Simulation summary

According to LAK, rock-salt TiN (Fm-3m) (+2% biaxial strain in the (110) plane, other dimensions held) has a calculated band gap Eg of 0.00 eV. When unstrained TiN (rock-salt (B1), Fm-3m) is measured, the band gap is 0 eV (a metal, no gap).
According to HSE03, BaSrHfTiO6 (Pmmm) (ε_biax = -1% in the (100) plane) has a calculated band gap Eg of 3.74 eV.